Calculated properties

According to DFT-r2SCAN, Cd2AlIn3S8 [R-3m, rhombohedral] has an electron band mass of 0.16 m₀.
At the DFT-r2SCAN level, SrLi6Zn4 [P-6m2, hexagonal] (on the lattice of SrMg6Zn4) shows a mean nearest-neighbor separation of 2.790 angstrom and an avg. 1NN shell distance (Li site) of 3.062 angstrom.
According to vdW-DF2, MnCoPtAl [F-43m, cubic] has a net spin moment of 1.2 μ_B/atom.
At the DFT-PBEsol level, Fe2NiPb [P4/mmm, tetragonal] shows an atomic volume of 14 Å^3/atom.
At the DFT-HSE06 level, Mg2GaAl3O8 [R3m, rhombohedral] (+1.2% biaxial strain in the (10-10) plane) shows a calculated minimum direct band gap of 5.233 eV, a hole effective mass mh* harmonically averaged over directions of 1.571 m₀, an elastic strain energy of 3.098 meV/atom and a mean in-plane normal stress in the tension-positive convention of 4.549 GPa.
At the PBEsol+SOC level, ErIrSi3 [I4mm, tetragonal] shows an electronic density of states near the Fermi level (within about 0.2 eV) of 1.348 states/eV per atom, a maximum atom-resolved spin moment of 2.353 μB and a largest magnitude of the atomic orbital moment μL of 3.600 μB.
At the SevenNet-0 (machine-learned potential) level, Cs2RbNbOF5 [I4mm, tetragonal] (+2% biaxial strain in the (100) plane) shows an atomic volume of 22 Å^3/atom.
According to DFT (LDA), MoNbGe2 [P-6m2, hexagonal] (at 5 GPa) has an electronic density of states near the Fermi level (within about 0.2 eV) of 1.297 states/eV per atom and an average electron speed at the Fermi level of 2.721 10⁵ m/s.
At the DFT-r2SCAN level, Nb4Ge2BC [P312, trigonal] shows an atomic volume of 15 Å^3/atom.
At the PBEsol+D3 level, alpha-cristobalite SiO2 [P41212, tetragonal] (+3% shear strain between [001] and [110]) shows a hole effective mass mh* harmonically averaged over directions of 1.652 m₀.
At the DFT-PBEsol level, WNb6 [I4/mmm] shows an electronic density of states near the Fermi level (within about 0.2 eV) of 1.250 states/eV per atom.
At the MACE-MPA-0 (machine-learned potential) level, Ti10Mn8FeCu [I4/mmm, tetragonal] shows an elastic tensor component C44 of 51.63 GPa, a νH of 0.322, a polycrystalline longitudinal elastic wave velocity vl of 6.188 km/s, a transverse elastic wave velocity in the polycrystal of 3.171 km/s and a Debye temperature from elastic wave velocities of 446.3 K.